Computed values

| formula | symmetry | system | expt. | functional | result |
|---|---|---|---|---|---|
| ordered In0.5Ga0.5S0.5Se0.5 | - | sheet | - | DFT (PBEsol) | unit-cell edge length a 3.788 Å; ⟨dNN⟩ 2.490 Å; vertical distance between the top and bottom atoms 4.989 Å |
| 6H-CdI2 | P-3m1, trigonal | biaxial ε∥ = +1.5%, (0001) plane | unstrained CdI2 (P-3m1 polytype with c = 20.52 A): a = 4.24, c = 20.52 Å; unstrained CdI2 (phase not stated): density 5.7 g/cm³ (298 K) | PBE+D3(BJ) | unit-cell edge length a 4.305 Å; lattice parameter c 20.26 Å; mass per unit volume 5.611 g/cm^3; ⟨dNN⟩ 3.012 Å; shortest center-to-vertex distance in the Cd coordination polyhedron 3.012 Å; first-shell Cd bond distance (max.) 3.012 Å |
| BaInP | I41md | - | - | DFT (PBEsol) | unit-cell edge length a 4.810 Å; lattice parameter c 15.03 Å; mass per unit volume 5.410 g/cm^3; ⟨dNN⟩ 2.827 Å; shortest center-to-vertex distance in the Ba coordination polyhedron 3.340 Å; first-shell Ba bond distance (max.) 3.693 Å |
| 4H-ZnS | P6_3mc, hexagonal | biaxial ε∥ = +1.6%, (0001) plane | unstrained ZnS (4H, P63mc): a = 3.82, c = 12.48 Å; unstrained ZnS (wurtzite, P63mc): density 4.087 g/cm³ (298 K, artificial, 0.15% Fe total impurity) | DFT (PBEsol) | unit-cell edge length a 3.847 Å; lattice parameter c 12.27 Å; mass per unit volume 4.115 g/cm^3; ⟨dNN⟩ 2.328 Å; shortest center-to-vertex distance in the Zn coordination polyhedron 2.325 Å; first-shell Zn bond distance (max.) 2.342 Å |